DFT results

initially bare bixbyite In2O3(111) surface at hydrogen coverage of 20.3 atoms nm⁻², periodic surface cell, 1.78 nm² in area; r2SCAN+rVV10 (remark: a rebuilt layer, which a real surface needn't reach; electrons probably enter the slab's conduction band, so it's sensitive to the cell and method); Q_Bader (mean, before modification) of surface O that ends up bonded to 1 added H: -1.27 e; mean QTAIM (Bader) atomic charge of surface O in the modified surface, 1 added H attached: -1.28 e; mean d(O–In) of intact back bonds, pre-modification, surface O receiving 1 added H: 2.162 angstrom; avg. O-In back bond length, modified surface, intact bonds, surface O with 1 added H: 2.247 angstrom
gas-phase dissociative electron attachment e⁻ + ZnMe(OCH2CF3) → ZnMe⁻ + OCH2CF3; PBE0-D3(BJ)//ωB97X-D3(BJ) (remark: not checked against measurements); thermodynamic threshold energy at 0 K: 3.03 eV
amorphous InGaZnO4 cooled from the melt at 3 K/ps, O atom (neighbours Ga at 1.86 Å (which has 3 O), In at 2.12 Å (6 O), In at 2.16 Å (6 O), In at 2.37 Å (6 O); 2.91 Å from the defect) at an O vacancy (charge +1; the missing O was bonded to 1 In, 1 Ga and 2 Zn; nearest metals Ga at 1.9 Å, Zn at 2.0 Å, Zn at 2.3 Å, In at 2.5 Å and Zn at 3.0 Å); HSE06 on r2SCAN geometries (remark: not checked against measurements; a learned potential made the glass; this form is never the stable one in HSE06); isotropic component of the ¹⁷O hyperfine tensor: -49.0 MHz; smallest-magnitude principal component of the oxygen-17 hyperfine interaction: -38.3 MHz; principal ¹⁷O hyperfine coupling constant of intermediate magnitude: -38.5 MHz; largest-magnitude ¹⁷O A-tensor principal component: -70.0 MHz
pseudomorphic Rh on bare cubic TaN(100); RPBE (remark: the same calculation in r2SCAN+rVV10 missed its lab check on wetting; depends on the slab's thickness, as the crystal is unstable; includes a change of the substrate itself; a soft, vacancy-free slab, unlike the real crystal; the slab's layers can slide, which moves energies by 0.2 eV); incremental formation energy per atom of layer 1 vs. unstrained bulk metal (negative values indicate wetting): 0.15 eV; formation energy of the first monolayer per unit area, from the bulk metal and the bare substrate: 0.25 J/m^2; average energy per atom to desorb the whole first monolayer as free atoms: 4.84 eV
Nd-substituted m-phase ZrO2 (P21/c) with a Nd cation fraction of 18.8% and a compensating O-vacancy fraction of 4.69%, fully relaxed, single Zr26Nd6O61 SQS; HSE06 (remark: not checked against measurements; 4f levels left out); theoretical band-gap energy (counting any defect levels): 5.37 eV
the gas-phase ligand exchange InF3 + AlH(CH3)2 → InHF2 + Al(CH3)2F; PW6B95-D3(BJ)//ωB97X-D3(BJ) (remark: not checked against measurements); H(products) − H(reactants) at 298 K: -181.9 kJ/mol
MoS2 monolayer with an O adatom density of 8.6 nm⁻², removal of one surface atom as SO2(g), periodic surface cell, 1.40 nm² in area; rev-vdW-DF2//r2SCAN+rVV10 (remark: not checked against measurements; a rebuilt layer, which a real surface needn't reach; an upper bound; its electronic state is in doubt); ΔE_removal at the most favorable site found, with any ligands drawn from the surface: 0.15 eV
amorphous ZrO2, one N2 molecule, at one cell's bottleneck, in a ring of 5 Zr and 5 O atoms, centred 1.2 Å from the nearest atom of the undisturbed glass, closest contact N to O 2.25 Å, at the transition state; r2SCAN+rVV10 (remark: a learned potential made the glass; bonds of the glass change; for the intact gas, which may also react with the glass; a lower path may be missing); sum of the net Bader charges of the molecule's atoms: -0.21 e; bond length r of the molecule: 1.129 angstrom; maximum atomic displacement of the glass: 1.41 angstrom; deformation energy of the glass: 2.50 eV; residual strain energy E_strain after removing the gas: 0.10 eV
non-crystalline Ga-Zn oxide of metal composition Ga:Zn = 2:1, O atom (bonded to 2 Ga and 1 Zn; 3.94 Å from the defect) at an O vacancy (charge 0; the missing O was bonded to 2 Ga and 1 Zn; nearest metals Ga at 1.5 Å, Ga at 1.7 Å, Zn at 2.2 Å, Ga at 3.2 Å and Ga at 3.3 Å); LAK on r2SCAN geometries (remark: such values missed their lab check; a learned potential made the glass); ¹⁷O quadrupolar coupling constant C_Q: 4.64 MHz
Mn at the symmetric Σ5 (310)[001] tilt GB in Mo (bcc), replacing Mo, 3.19 solute atoms per nm²; r2SCAN; minimum Mn–Mo separation: 2.50 angstrom; Bader charge on the manganese solute: 0.15 e; solute-induced expansion normal to the boundary (relative to the clean boundary): -0.06 angstrom
Al/Sc-terminated Al3Sc(111) with adsorbed CH2OH; RPBE//rev-vdW-DF2 (remark: the same calculation in rev-vdW-DF2 missed its lab check); formation energy (gas-phase references: CH4, H2O, H2): 1.56 eV
the gas-phase dissociative electron attachment e⁻ + Te(SiMe3)Cl → Te(SiMe3)⁻ + Cl; B2GP-PLYP-D3(BJ)//ωB97X-D3(BJ) (remark: not checked against measurements); thermodynamic threshold energy at 0 K: 0.42 eV
amorphous Ga-Zn oxide (Ga:Zn = 1:5), Zn atom (bonded to 4 O; 3.67 Å from the defect) at an O vacancy holding one H (charge +1; as H on metal; the missing O was bonded to 2 Ga and 1 Zn; nearest metals Ga at 1.7 Å, Zn at 1.8 Å, Ga at 3.0 Å, Zn at 3.5 Å and Zn at 3.5 Å); LAK on r2SCAN geometries (remark: such values missed their lab check; a learned potential made the glass; includes a lasting rearrangement of the glass); C_Q (e²qQ/h) of ⁶⁷Zn: 33.3 MHz
vapor-phase exchange reaction of ScBr3 with SiH3N(CH3)2 yielding Sc(N(CH3)2)Br2 and SiH3Br; collision-limit rate theory on CCSD(T)//ωB97X-D3(BJ) (remark: not checked against measurements; no saddle was found, and the real rate may be far lower; the pair may be trapped as a complex); upper bound on log10 k_HPL at 100 °C (k in cm³/molecule/s): -15.6; upper bound on log10 k_HPL at 200 °C (k in cm³/molecule/s): -14.3; upper bound on log10 k_HPL at 300 °C (k in cm³/molecule/s): -13.5; upper bound on log10 k_HPL at 400 °C (k in cm³/molecule/s): -12.9
non-crystalline In-Zn oxide of metal composition In:Zn = 1:1, O atom (bonded to 3 In and 1 Zn; 2.63 Å from the defect) at an O vacancy (charge 0; the missing O was bonded to 4 In; nearest metals In at 1.9 Å, In at 2.1 Å, In at 2.2 Å, In at 2.4 Å and Zn at 3.5 Å); r2SCAN (remark: such values missed their lab check; a learned potential made the glass; it may ionize in a larger cell); ¹⁷O quadrupolar coupling constant C_Q: 2.65 MHz; quadrupolar asymmetry parameter η_Q: 0.58
the gas-phase dissociative ionization e⁻ + Ge(dmamp) → Ge⁺ + dmamp + 2 e⁻, dmamp: 1-dimethylamino-2-methyl-2-propoxo; r2SCAN-D4//ωB97X-D3(BJ) (remark: not checked against measurements); thermodynamic threshold energy at 0 K: 12.03 eV
single Na atom on suspended pristine single-layer h-BN, 2% biaxial tension applied; rev-vdW-DF2 on r2SCAN+rVV10 geometries (remark: the same calculation in r2SCAN+rVV10 missed its lab check); −ΔE_ads at the most stable site, relative to the free atom: 0.15 eV; transition-state energy for penetration relative to the free atom: 9.07 eV
B-Nb2O5, carbon substituting for oxygen (CO), site 8f, 2 × Nb, mean distance 1.94 Å, growth optimized for incorporation, Δμ(C) = 0 eV, Δμ(O) = -3.19 eV vs. elemental references; r2SCAN with HSE06 band edges (remark: a lower state may be missing; an unsure finite-size correction; not checked against measurements); ΔE_f(q = +6) with the Fermi energy at the VBM: -14.50 eV; ΔH_f (E_F = E_VBM + E_g/2): -2.32 eV
β-Si3N4(0001) with NH2 and NH coverages of 6.0 and 6.0 nm⁻², band of the symmetric N-H stretch of weakly hydrogen-bonded NH2 bonded to Si (3 modes per cell) at the reacting site before the step N-H* + HfCp(NMe2)3 → N-Hf(C5H5)(NMe2)2* + HNMe2, computational cell 1.5 nm² in area; r2SCAN+rVV10 (remark: not checked against measurements); infrared band strength per cell for out-of-plane polarisation: 0.0 km/mol
gas-phase dissociative ionization e⁻ + BeMe → Be⁺ + CH3 + 2 e⁻; ωB97M-V//ωB97X-D3(BJ) (remark: not checked against measurements); thermodynamic threshold energy at 0 K: 11.13 eV
bare Cu(111) versus amorphous SiO2 with 4.1 OH per nm², initial uptake of HfI4 after the inhibitor bis(dimethylamino)dimethylsilane (100 Pa; a full layer wherever it stays), precursor at 10 Pa; transition-state theory on r2SCAN+rVV10 (no better than guessing on published processes) (remark: this method missed its lab check on sticking probabilities; first steps on ideal surfaces, not a film's selectivity; one patch of a glass that a learned potential made; the reference surface relaxed to a lower form; the slab has a lower form; this approach missed its lab check on selectivity; uptake on Cu(111) may be too high; uptake on SiO2 may be too high); log10 uptake rate on Cu(111) minus log10 uptake rate on SiO2 at 150 °C: 4.6; log10 uptake rate on Cu(111) minus log10 uptake rate on SiO2 at 250 °C: 4.8; log10 uptake rate on Cu(111) minus log10 uptake rate on SiO2 at 350 °C: 4.9
TiSi2O6 in non-crystalline form, one H2 molecule; rev-vdW-DF2 on r2SCAN+rVV10 geometries (remark: not checked against measurements; a learned potential made the glass; in some cells counted from a lower form of the glass); incorporation energy at the lowest-energy site (relative to the isolated gas species, negative if bound, median of 5 supercells): -0.14 eV
monoclinic P21/c phase of ZrO2 with 1.56% uncompensated vacancies on the O sublattice, epitaxially matched to polar-phase (001) at +2% in-plane biaxial strain, oriented to minimize its own energy, Zr32O63 cell; r2SCAN (remark: not checked against measurements); shortest edge length of the pseudo-cubic unit cell: 5.168 angstrom; intermediate edge length of the pseudocubic cell: 5.174 angstrom; largest pseudocubic lattice parameter: 5.390 angstrom
coherent, periodic (111) multilayer of perovskite-phase SrTiO3 and SrHfO3, 2 and 2 cation planes in turn, stress-free, space group Pc, pseudocubic axes a ≤ b ≤ c; PBEsol (remark: not checked against measurements; omits the quantum motion that keeps real SrTiO3 non-polar); mean Ti polar displacement ⟨u_a⟩: 0.010 angstrom; mean polar displacement Δ_Ti along b: 0.004 angstrom; site-averaged Ti polar displacement δ_c: 0.004 angstrom; ionic polarization calculated from formal charges: 0.3 μC/cm²
3C-SiC in F-43m, Zn on Si's site, charge -2, no free-carrier scattering, 1e20 defects/cm³; r2SCAN + T-matrix and Boltzmann transport (remark: this method missed its lab check on dopants that give free carriers; may not be converged in the phonon mesh); lattice thermal conductivity at 300 K with defect scattering from the mass difference only: 288 W/(m·K)
W(110) (clean surface), reaction [S]* + Mo(NMe2)4 → NMe2* + [S]Mo(NMe2)3* (Mo(NMe2)4 = tetrakis(dimethylamido)molybdenum) at a full inhibitor layer of butanethiol (bound by BuSH → C4H9* + S* + ½ H2; 2.7 per nm²), 1.48 nm² slab cell, gas phase at 10 Pa; transition-state theory on optB88-vdW//r2SCAN+rVV10 (remark: not checked against measurements; from a constrained structure, not a true saddle; the top may be a constrained point on the way into the layer; with estimated vibrations); Arrhenius activation energy of the reaction from the adsorbed state at 250 °C: 0.81 eV; log10 of the first-order rate constant for reaction of the adsorbed species, in s⁻¹, at 250 °C: 4.3; log10 of the back-reaction rate constant in s⁻¹ at 250 °C: 7.8; log10 of the gross forward rate per site in s⁻¹ at 250 °C, not corrected for the reverse reaction: 0.1
La-doped wurtzite Al0.67Sc0.33N with La on 8.33% of cation sites, ε = +1% (biaxial), (0001) film, Al28Sc16La4N48 SQS supercell, collective wurtzite-to-wurtzite inversion via the layered-hexagonal geometry; r2SCAN (remark: not checked against measurements); energy barrier for polarization reversal: 253.5 meV per formula unit; energy of the switched state referenced to the as-built state, dopants staying on the same sites: 10.3 meV per formula unit; P_s along c (ΔP/2): 98.8 μC/cm²
bare (10-10) face of AlN, N atom (bonded to 2 H and C, and to Al of the surface; donating an H bond to N) of intact adsorbed aniline, 1.08 nm⁻² coverage; PBEsol ΔSCF on r2SCAN+rVV10 geometries (remark: its lab check passed, but had no case like this); E_B(N 1s) (adsorbate-free surface E_vac = 0, calibrated to one experimental line): 405.75 eV; N 1s core-level shift with respect to the substrate line: 4.39 eV
polar o-Hf0.5Zr0.5O2 with 6.25% of the cations replaced by Ce, -3% biaxial strain relative to the polar phase's (001) plane, lowest-energy orientation for this phase, one Hf15Zr15Ce2O64 SQS cell; r2SCAN (remark: not checked against measurements); shortest edge length of the pseudo-cubic unit cell: 4.926 angstrom; intermediate edge length of the pseudocubic cell: 5.127 angstrom; largest pseudocubic lattice parameter: 5.344 angstrom
aqueous-phase scission of the silicon–germanium bond in SiH(GeH3)2-GeH3 (a molecular model for SiGe) by the F⁻ ion, microsolvated by 3 extra waters, 1 mol/L etchant, associative route; ωB97M-V/C-PCM//B3LYP-D4 (remark: this method missed its lab check; no saddle was found, so a constrained structure stands in for it); Gibbs free energy change ΔG on going from the separated reactants to the second TS (Si–Ge scission) at 25 °C: 73.3 kJ/mol
reactant-side complex along the gas-phase abstraction path from Al(CH3)2Cl + SiCl3 to Al(CH3)2 + SiCl4, doublet spin state; PW6B95-D3(BJ)//ωB97X-D3(BJ) (remark: not checked against measurements); enthalpy change from the free reactants at 298 K: -37.0 kJ/mol
substitutional nitrogen impurity (N_O) in an amorphous oxide of In and Ga in the atomic ratio 3:1, O site with Ga–O = 1.93 Å and In–O = 2.14, 2.16, 2.27 Å before defect formation; r2SCAN (remark: a learned potential made the glass; not checked against measurements, and a related check on crystals missed; the RPA puts such levels lower in energy; one site in one model); E_c − ε(+/−): 0.48 eV